First-principles data

We ran PET-OMat-S (machine-learned potential) on orthorhombic Hf2Ni2Sn (Cmmm) and found that its mean atomic volume is 17.4 A^3/atom.

We ran r2SCAN on TaPd6In (P4/mmm) and found that its basal-plane resistivity due to electron-phonon scattering at 300 K is 14.34 μΩ·cm, its c-axis electron-phonon resistivity at 300 K is 15.82 μΩ·cm, its electron-phonon interaction constant lambda is 0.073 and its electron MFP at 300 K is 34.84 nm.

When WN (Fm-3m) is calculated with RPA@r2SCAN (remark: doubtful: it includes the strain energy of another functional's geometry), the relative energy E_rel vs. the WC-type polymorph is 371.5 meV per atom.

We ran DD-r2SCANH on tetragonal Al2MgSe4 (I-42m) (biaxial ε∥ = +3%, (001) plane) and found that its calculated min. direct gap is 3.655 eV.

When Ag2CuGaF6 (C2/m) is calculated with PBEsol, the θD from elastic constants is 248.5 K.

When tetragonal MnTa3 (P4/mmm) is calculated with HSE06 (remark: without LO-TO splitting), the highest optical phonon frequency at Γ is 284 cm^-1.

We ran WC on NbAu2 (P6/mmm) (at 8 GPa) and found that its density of states within about 0.2 eV of the Fermi energy is 0.308 states/eV per atom and its average Fermi velocity is 6.302 10⁵ m/s.

When monoclinic magnesium indate (MgIn2O4) (P21/m) is calculated with PBEsol, the mean atomic volume is 13.4 A^3/atom.